| formula | symmetry | case | method | remark | result |
|---|---|---|---|---|---|
| Br2 Er1 H1 | No. 194 | - | rVV10 | - | formation energy -1.6 eV per atom |
| Cu4TiTe4 | I-42m | - | DFT-PBEsol | - | lowest optical phonon at the zone centre (negative if imaginary) 61.75 cm⁻¹ |
| La3FeSb | P4mm | - | r²SCAN-L | - | volume 29 Å³ per atom |
| Ge1 Li1 Os1 Ta1 | No. 216 | - | DFT-r2SCAN | - | formation energy -0.4 eV per atom |
| CuHg2InTeS3 | P1 | on the lattice of CuHg2GaTeS3 | HISS+SOC | - | calculated band gap 1.2 eV |
| BaSr3Ni4Si4 | I4mm | - | PET-MAD-S 1.6 (machine-learned potential) | - | volume 25 Å³ per atom |
| Mg2 Se1 Te1 | No. 122 | - | DSH | - | calculated band gap 3.9 eV |
| CGe2Si2 | Imm2 | - | GFN1-xTB (tight binding) | - | volume 18 Å³ per atom |
| Rh1 V8 | No. 139 | - | r²SCAN+SOC | - | density of states within about 0.2 eV of the Fermi level 1.115 states/eV per atom |
| Al2 K1 Nb1 O6 | No. 146 | - | OFR2 | - | volume 11 Å³ per atom |
| ScAl3N4 | Amm2 | at 4 GPa | MACE-MPA-0 (machine-learned potential) | - | volume 11 Å³ per atom |
| Ti3N4 | Pnma | - | DFT-r2SCAN | without LO-TO splitting | highest zone-center phonon frequency 805 cm⁻¹ |